Simulation summary

Q: What does r2SCAN meta-GGA give for ZrS2 (space group #87)?
A: The minimum optical phonon frequency ω_min at the Γ point (imaginary modes negative) is 61.47 cm⁻¹, the average lattice thermal conductivity at 300 K is 3.415 W m⁻¹ K⁻¹, the phonon thermal conductivity perpendicular to the c-axis at 300 K is 2.222 W m⁻¹ K⁻¹, the κ_L,c(300 K) is 5.803 W m⁻¹ K⁻¹ and the mean phonon thermal conductivity κ_ph at 300 K, excluding phonon-isotope scattering is 3.436 W m⁻¹ K⁻¹.
When ZrS2 (P-3m1) is measured, the thermal conductivity is 2.22 W/(m K).

Q: What does HSE06 hybrid DFT give for Ca2RhAgN (space group #123)?
A: The minimum optical phonon frequency ω_min at the Γ point (imaginary modes negative) is 44.68 cm⁻¹.

Q: What does DFT (PBEsol) give for BaS2 (space group #71) (ε_biax = +3.6% in the (010) plane)?
A: The minimum optical phonon frequency ω_min at the Γ point (imaginary modes negative) is 97.45 cm⁻¹.

Q: What does HSE06 hybrid DFT give for MgAgP (space group #129)?
A: The minimum optical phonon frequency ω_min at the Γ point (imaginary modes negative) is 60.57 cm⁻¹.

Task: estimate the SevenNet-l3i5 (machine-learned potential) result for Ba3MgO (space group #221).
Answer: minimum optical phonon frequency ω_min at the Γ point (imaginary modes negative) -37.03 cm⁻¹

Q: What does r2SCAN meta-GGA give for GaAl2N3 (space group P3m1) (-2% biaxial strain in the (0001) plane)?
A: The minimum optical phonon frequency ω_min at the Γ point (imaginary modes negative) is 151.7 cm⁻¹, the average lattice thermal conductivity at 300 K is 165.4 W m⁻¹ K⁻¹, the phonon thermal conductivity perpendicular to the c-axis at 300 K is 199.6 W m⁻¹ K⁻¹, the κ_L,c(300 K) is 97.07 W m⁻¹ K⁻¹ and the mean phonon thermal conductivity κ_ph at 300 K, excluding phonon-isotope scattering is 176.1 W m⁻¹ K⁻¹.

Q: What does MACE-MPA-0 (machine-learned potential) give for CdZrGeO5 (space group #15)?
A: The minimum optical phonon frequency ω_min at the Γ point (imaginary modes negative) is -41.19 cm⁻¹.

Q: What does HSE06 hybrid DFT give for wurtzite MnTe (space group P63mc) (remark: not the ground state)?
A: The minimum optical phonon frequency ω_min at the Γ point (imaginary modes negative) is 36.71 cm⁻¹.